DFT results

| crystal | space group | system | functional | remark | result | measured |
|---|---|---|---|---|---|---|
| La2ZrTiO4N2 | P21 | - | DFT-r2SCAN | - | cell volume per atom 13.2 Å^3/atom | - |
| Zr3BeAlC4 | R3m | - | r²SCAN+rVV10 | - | minimum plasma energy over polarizations 1.92 eV; plasma frequency anisotropy ωp,mid/ωp,max along the principal axes 1; total solar absorptance of a smooth, flat surface 57 %; light transmittance τv of a layer of thickness 10 nm under daylight illumination 51 %; plasmonic quality factor −ε1/ε2 at 633 nm 0.00; optical reflectance for 633 nm light 37 % | - |
| BeSnP2 | Pna21 | - | DFT-r2SCAN | - | maximum directional lattice thermal conductivity at 300 K from the Boltzmann transport equation with r2SCAN 32.74 W/m·K | - |
| Ba3SrSc2Ta2O12 | Pn-3m | - | DFT-r2SCAN | - | optical permittivity ε_opt 4.49; wavenumber of the lowest optical phonon at the Γ point 63 cm-1; wavenumber of the highest vibrational mode at the Brillouin zone center with TO–LO splitting 828 cm-1; mean wavenumber of the polar vibrational modes 110 cm-1; minimum eigenvalue of the static dielectric tensor 47.8 | - |
| Ca2Te7O16 | C2 | - | DFT-HSE06 | - | calculated direct band gap 4.20 eV; calculated SOC-corrected band gap 4.14 eV; density 4.59 g/cm^3; energy above the lowest-energy combination of other phases 70 meV atom⁻¹ | - |
| ZrPtSi | F-43m | - | DFT-r2SCAN | - | calculated bandgap energy 1.50 eV | - |
| Pb3SnGe4Te8 | R3m | - | r²SCAN, of the electrons alone, at long wavelengths | - | double refraction 0.226; n 5.652 | - |
| GeSe3 | Pbcm | - | the Bethe-Salpeter equation (on r²SCAN's bands) | - | Bethe-Salpeter binding energy Eb of the first singlet exciton 0.135 eV; energy difference ΔE between the first non-dark singlet state and the lowest singlet state 0.000 meV; E(S1) − E(T1) 15.9 meV | - |
| aluminum antimonate | Cmm2 | - | DFT-r2SCAN | - | formation energy from the elements -2.29 eV per atom | - |
| BC | Fm-3m | (100) facet | DFT-r2SCAN | perhaps lowered by a distortion | surface energy per unit area 0.80 J/m2 | - |
| LiBO2 | C2/m | gap: HSE06, wavelength: 589, thickness: 500 | r²SCAN with independent particles and HSE06's gap, at 589 nm | - | refractive index at 589 nm (for photon energies below the direct gap) 1.62; optical birefringence at λ = 589 nm (provided ħω is below the direct bandgap) 0.251 | - |
| aluminum titanate | Pnma | temperature: 300 | Boltzmann equation in the hybrid HSE06 | - | direction-averaged lattice thermal conductivity κ_lat at 300 K from the HSE06 phonon BTE 12.12 W/m·K; LTC in the most thermally resistive direction at 300 K from the phonon Boltzmann equation at the HSE06 level 7.56 W/m·K; ratio of maximum to minimum directional lattice thermal conductivity at 300 K from the Boltzmann transport equation with HSE06 2.55; average phonon broadening relative to mode frequency at 300 K from the BTE with the HSE06 hybrid functional 2.20 %; ratio of coherences' conductivity κC to total lattice thermal conductivity at 300 K (Boltzmann equation, HSE06) 6.00 % | Al2TiO5 (tialite, Cmcm): thermal conductivity 2 W/(m K) (ceramic, sintered at 1500 C, density only 2.9-3.0 g/cm3) |